rhodium palladium germanide RhPd3Ge4 in Pm, neutral interstitial Pd, 32 atoms per supercell by HSE06 hybrid DFT => density of states within about 0.4 eV of the Fermi energy 0.208 states/eV per atom
PdNiCo2Rh4Sc8 in P2/m by PET-OMat-S (machine-learned potential) => volume per atom 16.6 Å3/atom